Computed values

According to PBE0-D3(BJ)//ωB97X-D3(BJ), NH2⁻ formation from SnH2(NH2)2 by gas-phase DEA with loss of neutral SnH2(NH2) (remark: not checked against measurements) has a 0 K thermochemical threshold energy of 2.45 eV.
According to r²SCAN-D4//ωB97X-D3(BJ), the In(OH) + H⁺ + 2e⁻ channel in the electron ionization of gas-phase InH(OH) (remark: not checked against measurements) has a 0 K thermochemical threshold energy of 14.63 eV.
At the ωB97M-V//ωB97X-D3(BJ) level, the gas-phase dissociative electron attachment e⁻ + SiF(OEt) → Si(OEt) + F⁻ (remark: not checked against measurements) shows a 0 K thermochemical threshold energy of 3.24 eV.
At the PBE0-D3(BJ)//ωB97X-D3(BJ) level, electron-impact polar dissociation of AuH gas to H⁻ + Au⁺ (remark: not checked against measurements) shows a 0 K thermochemical threshold energy of 11.64 eV.
According to PBE0-D3(BJ)//ωB97X-D3(BJ), the gas-phase dissociative ionization e⁻ + Sn(OH)(dmamp) → Sn(OH) + dmamp⁺ (rearranged) + 2 e⁻ (dmamp: 1-dimethylamino-2-methyl-2-propoxo) (remark: not checked against measurements) has a 0 K thermochemical threshold energy of 8.81 eV.
According to r²SCAN-D4//ωB97X-D3(BJ), the gas-phase dissociative ionization e⁻ + AlH(vinyl) → Al(vinyl) + H⁺ + 2 e⁻ (remark: not checked against measurements) has a 0 K thermochemical threshold energy of 15.80 eV.
According to PBE0-D3(BJ)//ωB97X-D3(BJ), electron-impact polar dissociation of SCl gas to Cl⁻ + S⁺ (remark: not checked against measurements) has a 0 K thermochemical threshold energy of 9.92 eV.
According to CCSD(T)//ωB97X-D3(BJ), the gas-phase ion-pair formation e⁻ + GeH2(CF3) → GeH(CF3)⁺ + H⁻ + e⁻ (remark: not checked against measurements) has a 0 K thermochemical threshold energy of 11.16 eV.
According to B2GP-PLYP-D3(BJ)//ωB97X-D3(BJ), the gas-phase ion-pair formation e⁻ + MoCpH2 → MoCpH⁺ + H⁻ + e⁻ (remark: not checked against measurements) has a 0 K thermochemical threshold energy of 8.48 eV.
According to r²SCAN-D4//ωB97X-D3(BJ), dissociative electron attachment to gas-phase RuH(PF3) yielding H⁻ and Ru(PF3) (remark: not checked against measurements) has a 0 K thermochemical threshold energy of 2.18 eV.
At the PBE0-D3(BJ)//ωB97X-D3(BJ) level, dissociative electron attachment to gas-phase BeH2 yielding H⁻ and BeH (remark: not checked against measurements) shows a 0 K thermochemical threshold energy of 3.18 eV.
At the CCSD(T)//ωB97X-D3(BJ) level, dissociative electron attachment to gas-phase CF3NO yielding F⁻ and CF2NO (parent molecule: trifluoronitrosomethane) (remark: not checked against measurements) shows a 0 K thermochemical threshold energy of 1.07 eV.
At the PBE0-D3(BJ)//ωB97X-D3(BJ) level, dissociative electron attachment to gas-phase SnHF yielding F⁻ and SnH (remark: not checked against measurements) shows a 0 K thermochemical threshold energy of 1.58 eV.
According to PBE0-D3(BJ)//ωB97X-D3(BJ), the gas-phase dissociative ionization e⁻ + WCp2H → WCpH + Cp⁺ + 2 e⁻ (remark: not checked against measurements) has a 0 K thermochemical threshold energy of 13.60 eV.
At the r²SCAN-D4//ωB97X-D3(BJ) level, ion-pair production in the gas phase (e + InH(OH2) → H2O⁺ + InH⁻ + e) (remark: not checked against measurements) shows a 0 K thermochemical threshold energy of 12.21 eV.
At the ωB97M-V//ωB97X-D3(BJ) level, the gas-phase ion-pair formation e⁻ + SiH3Ph → SiH3⁻ + Ph⁺ + e⁻ (remark: not checked against measurements) shows a 0 K thermochemical threshold energy of 10.83 eV.
At the CCSD(T)//ωB97X-D3(BJ) level, the gas-phase dissociative electron attachment e⁻ + SiF2(NCO) → SiF(NCO) + F⁻ (remark: not checked against measurements) shows a 0 K thermochemical threshold energy of 1.31 eV.
According to PBE0-D3(BJ)//ωB97X-D3(BJ), the gas-phase dissociative ionization e⁻ + InMe2F → InMeF + CH3⁺ + 2 e⁻ (remark: not checked against measurements) has a 0 K thermochemical threshold energy of 12.55 eV.
At the PBE0-D3(BJ)//ωB97X-D3(BJ) level, the gas-phase dissociative ionization e⁻ + Ta(vinyl)Cl4 → Ta(vinyl)Cl3⁺ + Cl + 2 e⁻ (remark: not checked against measurements) shows a 0 K thermochemical threshold energy of 10.52 eV.
At the r²SCAN-D4//ωB97X-D3(BJ) level, the gas-phase dissociative ionization e⁻ + SiCl4(NHMe2) → SiCl4 + HNMe2⁺ + 2 e⁻ (remark: not checked against measurements) shows a 0 K thermochemical threshold energy of 8.10 eV.
At the B2GP-PLYP-D3(BJ)//ωB97X-D3(BJ) level, the AlF(OH)⁺ + OH⁻ channel in the electron-impact ion-pair dissociation of gas-phase AlF(OH)2 (remark: not checked against measurements) shows a 0 K thermochemical threshold energy of 11.63 eV.
According to PBE0-D3(BJ)//ωB97X-D3(BJ), the gas-phase ionizing electron–BCl2(NSi2H6) collision yielding BCl2 + NSi2H6⁺ + 2e (fragment ion rearranged) (remark: not checked against measurements) has a 0 K thermochemical threshold energy of 11.52 eV.
At the B2GP-PLYP-D3(BJ)//ωB97X-D3(BJ) level, the gas-phase DEA channel In(SiH3) + e⁻ → In⁻ + SiH3 (remark: not checked against measurements; an atom's spin-orbit lowering may be too small) shows a 0 K thermochemical threshold energy of 1.84 eV.
According to PBE0-D3(BJ)//ωB97X-D3(BJ), the gas-phase DI channel e⁻ + HfF2(NH2) → 2e⁻ + HfF(NH2)⁺ + F (remark: not checked against measurements) has a 0 K thermochemical threshold energy of 13.51 eV.
According to CCSD(T)//ωB97X-D3(BJ), ion-pair production in the gas phase (e + Co(SiH3)(CO)2 → CO⁺ + Co(SiH3)(CO)⁻ + e) (remark: not checked against measurements; a ground state's spin is unsure) has a 0 K thermochemical threshold energy of 13.21 eV.
According to B2GP-PLYP-D3(BJ)//ωB97X-D3(BJ), the CrOCl2 + Cl⁺ + 2e⁻ channel in the electron ionization of gas-phase CrOCl3 (remark: not checked against measurements; spin-contaminated) has a 0 K thermochemical threshold energy of 14.77 eV.
At the B2GP-PLYP-D3(BJ)//ωB97X-D3(BJ) level, the gas-phase ion-pair formation e⁻ + Se(OH)(OiPr) → Se(OH)⁻ + OiPr⁺ (rearranged) + e⁻ (remark: not checked against measurements) shows a 0 K thermochemical threshold energy of 6.41 eV.
At the B2GP-PLYP-D3(BJ)//ωB97X-D3(BJ) level, the gas-phase dissociative ionization e⁻ + SH(NEtMe) → S(NEtMe) + H⁺ + 2 e⁻ (remark: not checked against measurements) shows a 0 K thermochemical threshold energy of 16.37 eV.
According to B2GP-PLYP-D3(BJ)//ωB97X-D3(BJ), OH⁻ formation from YH2(OH) by gas-phase DEA with loss of neutral YH2 (remark: not checked against measurements) has a 0 K thermochemical threshold energy of 3.90 eV.
At the r²SCAN-D4//ωB97X-D3(BJ) level, the gas-phase dissociative electron attachment e⁻ + EtCHO → C2H5⁻ + HCO (parent molecule: propanal) (remark: not checked against measurements) shows a 0 K thermochemical threshold energy of 3.70 eV.
According to CCSD(T)//ωB97X-D3(BJ), the gas-phase dissociative electron attachment e⁻ + AlMe2(tBu) → AlMe(tBu) + CH3⁻ (remark: not checked against measurements) has a 0 K thermochemical threshold energy of 3.45 eV.
At the ωB97M-V//ωB97X-D3(BJ) level, the gas-phase dissociative ionization e⁻ + POF2 → PF2 + O⁺ + 2 e⁻ (remark: not checked against measurements) shows a 0 K thermochemical threshold energy of 18.83 eV.